{"compound": "GaAlBP3", "space_group": "Cm", "method": "GGA-PBEsol", "remark": "without LO-TO splitting", "highest phonon wavenumber at q = 0 (without LO–TO splitting) [cm⁻¹]": 690}
{"compound": "SrTiH4", "space_group": "R-3m", "system": "at 4 GPa", "method": "r²SCAN", "remark": "without LO-TO splitting", "highest phonon wavenumber at q = 0 (without LO–TO splitting) [cm⁻¹]": 1584}
{"compound": "PtAu3Pd3Al", "space_group": "C2/c", "method": "EAM (force field)", "remark": "without LO-TO splitting", "highest phonon wavenumber at q = 0 (without LO–TO splitting) [cm⁻¹]": 270}
{"compound": "triclinic C22H12N2O2S", "space_group": "P-1", "system": "under 1 GPa pressure", "method": "r2SCAN+D3(BJ)", "remark": "without LO-TO splitting", "highest phonon wavenumber at q = 0 (without LO–TO splitting) [cm⁻¹]": 3272}